1. unsupported (112) nanosheet comprising 5 cationic layers of t-HfO2 (P42/nmc), pristine surface, fixed symmetry, indexed using lattice parameters 3.6, 3.6 and 5.2 Å: HSE06 on r²SCAN+rVV10 geometries (remark: not checked against measurements; keeps its phase only while its symmetry is held; the k-mesh can miss a band edge) bulk-referenced electron affinity (average of the two surfaces) 1.10 eV